Simulation summary

compound	space group	case	theory	result	experiment
Sr2TiNbO6	I4/m, no. 87	Na on the Sr site, 1 in 6	DFT-PBEsol	lattice constant a 5.560 Å; c 7.918 Å; avg. dopant–NN distance (12 neighbors) 2.808 Å; atomic volume change ΔΩ/Ω_0 -1.009 %	-
L10 PdAu	-	-	DFT-PBEsol	lattice constant a 2.827 Å; c 3.977 Å; calculated density 15.86 g/cm³; ⟨d_NN⟩ 2.819 Å; shortest interatomic distance 2.819 Å	-
β-GaN	-	-	DFT-PBEsol	lattice constant a 4.498 Å	a = 4.5 Å (zincblende, 298 K)
In4AlAs4Sb	Cm, no. 8	-	DFT-PBEsol	lattice constant a 7.487 Å; lattice parameter b 4.323 Å; c 17.75 Å	-